First-principles data

Task: estimate the r2SCAN result for NaCuNb₂S₄ [R3̄m, #166].
Answer: density 4.64 g/cm³ and cohesive energy 4.88 eV/atom

Measurements on NiCO3 (R-3c) find a density of 4.39 g/cm³ (calcite type).
Task: estimate the r2SCAN result for gaspéite (NiCO₃).
Answer: density 4.42 g/cm³, energy above competing phases -123 meV/atom and cohesive energy 5.57 eV/atom

Task: estimate the r2SCAN result for Ba₂Pt₉Ag₂Hg₆ [R3̄m, #166] (spin-restricted).
Answer: density 15.08 g/cm³, cohesive energy 3.71 eV/atom and states at Fermi level 0.31 per eV per atom

Q: What does r²SCAN+rVV10 give for PbPtCl6 [R-3m]?
A: The density is 4.81 g/cm³, the energy above competing phases is 70 meV/atom and the cohesive energy is 3.07 eV/atom.